Computed values

Compound & Space group & System & Theory & Remark & E$_f$ [eV] \\
\hline
La2Zn2Al3 & P21/m & neutral La vacancy (12-fold site), 28-atom cell, from the pure elements & r2SCAN+SOC & - & 4.04 \\
W$_2$Ru$_3$Co$_3$ & P-6m2, #187 & V$_{\mathrm{Co}}^{0}$, 24-atom cell, μ$_i$ = μ$_i$(pure element) & r2SCAN & - & 2.24 \\
TiPdGe & F-43m & neutral Ti vacancy, 48-atom cell, from the pure elements & r2SCAN & - & 3.95 \\
V2RhC & P63/mmc & neutral Rh vacancy, 32-atom cell, from the pure elements & r2SCAN & - & 2.87 \\
lithium yttrium double tungstate & P2/c, #13 & V$_{\mathrm{Li}}^{0}$, 48-atom cell, μ$_i$ = μ$_i$(pure element) & HSE06 & doubtful: it includes the strain energy of another functional's geometry & 6.26 \\
Al$_2$B$_4$N$_5$As & Cm, #8 & V$_{\mathrm{N}}^{0}$ (site 1 of 5), 24-atom cell, μ$_i$ = μ$_i$(pure element) & r2SCAN & - & 4.01 \\
Y$_5$Ag$_2$In & I4/mcm, #140 & V$_{\mathrm{In}}^{0}$, 32-atom cell, μ$_i$ = μ$_i$(pure element) & MACE-MPA-0 (machine-learned potential) & - & 2.54 \\
In$_2$Ga$_2$AlN$_5$ & Cm, #8 & N$_{\mathrm{i}}^{0}$, 30-atom cell, μ$_i$ = μ$_i$(pure element) & MACE-MPA-0 (machine-learned potential) & - & 2.87 \\
In$_4$PAs$_2$Sb & P-42m, #111 & V$_{\mathrm{P}}^{0}$, 32-atom cell, μ$_i$ = μ$_i$(pure element) & LDA & doubtful: it includes the strain energy of another functional's geometry & 2.42 \\
MoTiTe$_4$ & P-6m2, #187 & Li$_{\mathrm{i}}^{0}$, 24-atom cell, μ$_i$ = μ$_i$(pure element) & LDA & doubtful: it includes the strain energy of another functional's geometry & -1.41 \\
SrPt$_5$Sb & P-1, #2 & Sb$_{\mathrm{Pt}}^{0}$ (site 2 of 5), 42-atom cell, μ$_i$ = μ$_i$(pure element) & HSE06 & doubtful: it includes the strain energy of another functional's geometry & 0.67 \\
Sc$_2$In$_3$GaN$_6$ & C2/m, #12 & In$_{\mathrm{Sc}}^{0}$, 36-atom cell, μ$_i$ = μ$_i$(pure element) & r2SCAN+rVV10 & - & 4.30 \\
copper germanium telluride & Cc, #9 & V$_{\mathrm{Te}}^{0}$ (site 3 of 3), 36-atom cell, μ$_i$ = μ$_i$(pure element) & PET-OMat-S (machine-learned potential) & - & 1.34 \\
Sr$_2$Au$_4$InGa$_3$ & P-4m2, #115 & Au$_{\mathrm{i}}^{0}$, 30-atom cell, μ$_i$ = μ$_i$(pure element) & PBEsol & - & 0.83 \\
Nb$_2$In & I4/mmm, #139 & V$_{\mathrm{In}}^{0}$, 27-atom supercell, Nb-rich conditions & PET-OMAD-S (machine-learned potential) & - & 3.07 \\
HfAuAl & P-6m2, #187 & V$_{\mathrm{Au}}^{0}$, 36-atom cell, μ$_i$ = μ$_i$(pure element) & MACE-MPA-0 (machine-learned potential) & - & 2.28 \\
Zr$_6$CoSn$_2$ & P-62m, #189 & V$_{\mathrm{Sn}}^{0}$, 27-atom cell, μ$_i$ = μ$_i$(pure element) & HSE06 & doubtful: it includes the strain energy of another functional's geometry & 3.59 \\
CaYZn4 & Immm & neutral Y interstitial, 24-atom cell, from the pure elements & r2SCAN+rVV10+SOC & - & 2.15 \\
Ir3Zn & P-6m2 & neutral Ir vacancy (next to 9 Ir and 3 Zn), 36-atom cell, Ir-rich & PET-OMAD-S (machine-learned potential) & - & 1.46 \\
Nb2Cr3Co & R-3m & neutral Nb vacancy, 24-atom cell, from the pure elements & r2SCAN & - & 3.62 \\
RhPtSi & F-43m & neutral Pt-on-Rh antisite, 48-atom cell, from the pure elements & MACE-MPA-0 (machine-learned potential) & - & 0.23 \\
In$_3$GaP$_3$As & P3m1, #156 & V$_{\mathrm{As}}^{0}$, 32-atom cell, μ$_i$ = μ$_i$(pure element) & PBEsol & doubtful & 1.99 \\
IrAl5 & I4/mcm & neutral H interstitial, 24-atom cell, Ir-rich & BLYP & doubtful: it includes the strain energy of another functional's geometry & 0.24 \\
In$_2$Al$_4$PSb$_5$ & P1, #1 & V$_{\mathrm{Sb}}^{0}$ (site 1 of 5), 24-atom cell, μ$_i$ = μ$_i$(pure element) & vdW-DF-cx & doubtful: it includes the strain energy of another functional's geometry & 2.80 \\
WMo3S6Te2 & P-6m2 & neutral Mo interstitial, 36-atom cell, from the pure elements & MACE-MPA-0 (machine-learned potential) & doubtful: it includes the strain energy of another functional's geometry & 1.94 \\
ordered InTe$_{0.5}$Se$_{0.5}$ & P3m1, #156 & V$_{\mathrm{Se}}^{0}$ (site 1 of 2), 32-atom cell, μ$_i$ = μ$_i$(pure element) & rev-vdW-DF2 & - & 2.44 \\
Na$_2$AgSbCl$_6$ & R3, #146 & V$_{\mathrm{Na}}^{0}$ (site 1 of 2), 40-atom cell, μ$_i$ = μ$_i$(pure element) & SevenNet-l3i5 (machine-learned potential) & - & 2.98 \\
Ta2W2S3Se5 & Pm & neutral Ta vacancy (site 1 of 2), 24-atom cell, from the pure elements & TM & doubtful: it includes the strain energy of another functional's geometry & 4.52 \\
CsCr$_5$Se$_8$ & C2/m, #12 & Cr$_{\mathrm{i}}^{0}$, 28-atom cell, μ$_i$ = μ$_i$(pure element) & PBEsol & doubtful: it relaxed to a cell whose proportions differ from the given one's by over 8% & 1.62 \\
HfPtNiZn & F-43m, #216 & V$_{\mathrm{Pt}}^{0}$, 32-atom cell, μ$_i$ = μ$_i$(pure element) & BEEF-vdW & doubtful: it includes the strain energy of another functional's geometry & 1.90 \\
La$_4$Rh$_3$ & I-43d, #220 & La$_{\mathrm{i}}^{0}$, 28-atom supercell, Rh-rich conditions & r2SCAN & - & 3.41 \\
Ga$_2$Al$_2$P$_3$As & C2, #5 & P$_{\mathrm{As}}^{0}$, 32-atom cell, μ$_i$ = μ$_i$(pure element) & r2SCAN & doubtful: it includes the strain energy of another functional's geometry & -0.19 \\